Computed values

| Formula | Space group | Case | Method | Remark | Result |
|---|---|---|---|---|---|
| FeRu₃Al₁₂ | Amm2 | biaxial ε∥ = -2.25%, (001) plane | SevenNet-0 (machine-learned potential) | - | total energy per atom referenced to zero strain 5.970 meV per atom; average in-plane stress (tensile positive) -2.592 GPa |
| ordered HgSe₀.₇₅Te₀.₂₅ | R3m | biaxial ε∥ = -2%, (0001) plane | OFR2 | - | total energy per atom referenced to zero strain 6.162 meV per atom; average in-plane stress (tensile positive) -1.541 GPa |
| InGa₃Al₂N₆ | C222 | biaxial ε∥ = -2%, (001) plane | PET-OMAD-S (machine-learned potential) | - | total energy per atom referenced to zero strain 7.161 meV per atom; average in-plane stress (tensile positive) -5.008 GPa |
| Sc2Se3 | Fddd | -2% biaxial strain in the (001) plane | SG4 | - | total energy per atom referenced to zero strain 6.946 meV per atom; average in-plane stress (tensile positive) -2.408 GPa |
| chalcopyrite silver indium diselenide | I4̄2d | +2.4% [001] uniaxial strain | SevenNet-l3i5 (machine-learned potential) | - | total energy per atom referenced to zero strain 1.158 meV per atom; σ (uniaxial, tension positive) 0.549 GPa |
| ordered GaP₀.₆As₀.₄ | C2 | +1.12% [010]/[001] shear strain | PBEsol | - | total energy per atom referenced to zero strain 0.519 meV per atom; shear stress τ 0.704 GPa |
| Nb₃B₄ | Immm | biaxial ε∥ = +0.8%, (010) plane | PET-MAD-S 1.6 (machine-learned potential) | - | total energy per atom referenced to zero strain 2.016 meV per atom; average in-plane stress (tensile positive) 3.928 GPa |
| Ru | Fm-3m | +1% biaxial strain in the (111) plane | GFN1-xTB (tight binding) | - | total energy per atom referenced to zero strain 5.097 meV per atom; average in-plane stress (tensile positive) 4.888 GPa |
| Zr₂NiS₄ | Cm | ε = -4.5% along [010], all other strain components zero | BEEF-vdW | - | total energy per atom referenced to zero strain 21.53 meV per atom; σ (uniaxial, tension positive) -7.940 GPa |
| Nb₄P₅ | I4/m | biaxial ε∥ = -0.5%, (001) plane | PET-OMat-S (machine-learned potential) | - | total energy per atom referenced to zero strain 0.664 meV per atom; average in-plane stress (tensile positive) -1.266 GPa |
| C₄H₅N₃O₅ | P1̄ | -3.6% biaxial strain in (001), no Poisson relaxation | rVV10 | - | total energy per atom referenced to zero strain 5.687 meV per atom; average in-plane stress (tensile positive) -3.007 GPa |
| LiH₄PCO₃ | P2₁/c | -1.2% [010] uniaxial strain | r2SCAN+D3(BJ)-ATM | - | total energy per atom referenced to zero strain 0.170 meV per atom; σ (uniaxial, tension positive) -0.446 GPa |
| Fe2PdAl2B2 | Cmmm | -2.4% biaxial strain in the (001) plane | PBEsol | doubtful | total energy per atom referenced to zero strain 14.65 meV per atom |
| Os₂PO₅ | I4₁/amd | -1% [001] uniaxial strain | PBEsol | doubtful | total energy per atom referenced to zero strain 0.523 meV per atom |
| ordered ScGa₂Al₀.₅In₀.₅O₆ | C2 | -1% [100] uniaxial strain | PBEsol | - | total energy per atom referenced to zero strain 0.658 meV per atom; σ (uniaxial, tension positive) -1.580 GPa |
| SnWO₅ | C2 | +1% [010] uniaxial strain | MACE-MPA-0 (machine-learned potential) | - | total energy per atom referenced to zero strain 0.528 meV per atom; σ (uniaxial, tension positive) 1.329 GPa |
| ordered CaNbSn₀.₅Ge₀.₅ | Cmcm | +0.5% [010] uniaxial strain | SevenNet-l3i5 (machine-learned potential) | - | total energy per atom referenced to zero strain 0.123 meV per atom; σ (uniaxial, tension positive) 0.335 GPa |
| double perovskite Ba₂MgUO₆ | - | biaxial ε∥ = +2%, (111) plane | r²SCAN | - | total energy per atom referenced to zero strain 8.277 meV per atom; average in-plane stress (tensile positive) 4.374 GPa |
| W₃CrO₁₂ | Cm | biaxial ε∥ = +1%, (001) plane | PBEsol | - | total energy per atom referenced to zero strain 0.608 meV per atom; average in-plane stress (tensile positive) 1.702 GPa |
| strontium tin oxide | Imma | +2.4% [010] uniaxial strain | PBEsol+D3(BJ) | - | total energy per atom referenced to zero strain 4.918 meV per atom; σ (uniaxial, tension positive) 4.832 GPa |
| Ca5P8 | C2/m | +2% biaxial strain in the (001) plane, other dimensions held | SevenNet-0 (machine-learned potential) | - | total energy per atom referenced to zero strain 6.562 meV per atom; average in-plane stress (tensile positive) 2.196 GPa |
| PtS | P42/mmc | +1.5% biaxial strain in the (001) plane, other dimensions held | GFN1-xTB (tight binding) | doubtful: it relaxed to a cell whose proportions differ from the given one's by over 8% | total energy per atom referenced to zero strain 6.006 meV per atom; average in-plane stress (tensile positive) 3.334 GPa |
| C2Cl4N3P | Cmcm | +1.5% biaxial strain in the (010) plane, other dimensions held | rVV10 | - | total energy per atom referenced to zero strain 0.741 meV per atom; average in-plane stress (tensile positive) 0.393 GPa |
| TiMoCo₆ | P6̄m2 | biaxial ε∥ = -1%, (0001) plane | SevenNet-l3i5 (machine-learned potential) | - | total energy per atom referenced to zero strain 2.689 meV per atom; average in-plane stress (tensile positive) -3.755 GPa |